crystal; symmetry; theory; remark; calculated VBM–CBM gap [eV]; experiment
strontium rhodium vanadium oxide (Sr16RhV7O32); #123; r²SCAN+U; -; 0.21; -
Cu2CdSnS4; Pmn21; HSE06; -; 1.14; Cu2CdSnS4 (I-42m): band gap 1.37 eV
lanthanum gallium selenide (LaGaSe2); #166; HSE06; -; 1.39; -
YZn16Hf7O32; C2/m; r²SCANh; -; 0.00; -
bismuth tin selenide (Bi2Sn2Se5); #164; HSE06; without spin-orbit coupling; 0.41; -
barium tin niobium oxide (Ba24SnNb15O64); #160; HSE06; -; 0.00; -
LuBi7Sb8O32; #5; G0W0 with spin-orbit coupling; -; 4.57; -
praseodymium titanate (Pr2Ti2O7); #227; HSE06; 4f levels left out; 4.49; -